1. amorphous InGaZnO₄, O atom (bonded to 1 Ga and 2 Zn at 1.79 to 1.93 Å), defect-free, melt-quenched sample 5: HSE06 on r2SCAN geometries (remark: such values missed their lab check; a learned potential made the glass) ¹⁷O NMR quadrupolar coupling parameter C_Q 4.22 MHz
2. a-InGaO (In:Ga = 1:1), Ga atom (bonded to 4 O at 1.80 to 1.88 Å), defect-free, melt-quenched sample 4: HSE06 on r2SCAN geometries (remark: such values missed their lab check; a learned potential made the glass) C_Q (e²qQ/h) of ⁷¹Ga 8.7 MHz
3. Cl_S in freestanding 1L WS₂ (2H phase, biaxial strain ε = −2%): dielectric-dependent range-separated hybrid r2SCAN charge state with the lowest formation energy at midgap E_F 1 e, most positive stable charge state 1 e, lowest stable charge state -1 e
4. Pca2_1 HfO₂ (110) slab in vacuum (3 cation layers), polar c axis, bare surfaces: one-shot HSE06 on r2SCAN+rVV10 orbitals and geometries (remark: not checked against measurements) bulk energy of the parent phase with respect to monoclinic P21/c bulk 71.9 meV per cation
5. uncovered (111) face of iridium, surface Ir atom (bonded to 9 Ir, and to Mo of the adsorbate; level with the adsorbate-free surface's top heavy atom) beside intact adsorbed MoCl5, at a coverage of 0.98/nm²: r2SCAN+rVV10 (remark: may be in another magnetic state) smallest bonded Ir–Ir distance 2.67 Å, longest Ir–Ir bond length 2.79 Å, iridium–molybdenum bond distance to the adsorbate 2.50 Å
6. gas-phase reaction Ni(Me-amd)2 → Ni(CH3NCNCH3)(Me-amd) + CH3, Me-amd: N,N'-dimethylacetamidinate: a collision-limit estimate on ωB97M(2)//PBE0-D3(BJ) with Lindemann falloff (remark: not checked against measurements) log10 of the upper limit to the rate constant in s⁻¹ at 300 °C in 100 Pa of N₂ -11.0
7. non-crystalline SiO₂ with 4.1 surface OH groups per square nanometer, HfCl4 adsorbed on a full inhibitor layer of butylphosphonic acid (bound by BuPO3H2 + OH* → PC4H10O3* + H2O; 3.4 per nm²), 1.45 nm² periodic slab model: optB88-vdW//r2SCAN+rVV10 (remark: not checked against measurements; includes a rearrangement of the surface; one patch of a glass that a learned potential made; the slab has a lower form) E_ads of the molecule (negative = bound) -1.96 eV
8. one Ga atom on a free-standing octahedral (1T) SnS₂ monolayer missing one S atom from its upper face: RPBE on r2SCAN+rVV10 geometries (remark: the same calculation in r2SCAN+rVV10 missed its lab check) E_b at the lowest-energy site, relative to the free atom (positive = bound) 2.74 eV, penetration transition-state energy vs. free atom -0.60 eV, lowest-energy-site energy with respect to an adatom on the pristine monolayer -0.89 eV, saddle-point energy for permeation through the sheet, relative to an adatom on the pristine sheet 1.25 eV
9. wurtzite GaN:Sc with 25% cation substitution and Sc columns running along the c axis, Ga₃₆Sc₁₂N₄₈ supercell, zero stress: r2SCAN (remark: not checked against measurements) static dielectric constant perpendicular to c at fixed strain 10.50, static relative permittivity ε_r along c at constant strain 12.21
10. zincblende GaAs (No. 216), copper dopant on a gallium site (Cu(Ga)), charge -2, atom: As with 1 Cu at 2.36 Å and 3 Ga at 2.42 Å, 2.4 Å from the defect: r2SCAN ΔSCF (remark: such values missed their lab check; one k-point can split like atoms by about 0.3 eV) As 3d core-level shift relative to the perfect crystal -0.91 eV, initial-state term of ΔE_B(As 3d) (defective minus perfect crystal) -0.92 eV, screening contribution to the As 3d binding-energy shift with respect to the pristine crystal 0.01 eV
11. cleavage of the Si–N bond by H₃PO₄ in water for the Si(OH)₃-N(CH₃)₂ cluster model of SiCN, 3 additional explicit H₂O, etchant at 1 mol L⁻¹, associative reaction path: B3LYP-D4/C-PCM (remark: this method missed its lab check; ωB97M-V's Si-N barriers are far below those from measured etch rates) Gibbs free energy increase at 25 °C between the two points that define the ωB97M-V barrier 19.0 kJ/mol
12. Si–O bond cleavage in the silicon oxynitride cluster model Si(NH₂)(OH)₂-OSiH₃ by HF in aqueous solution, 3 additional explicit H₂O, etchant at 1 mol L⁻¹, alternative pathway (associative) rather than the lowest found: ωB97M-V/C-PCM//B3LYP-D4 (remark: this method missed its lab check) Δ‡G at 25 °C (greatest increase from the reactants or any preceding local minimum) 89.1 kJ/mol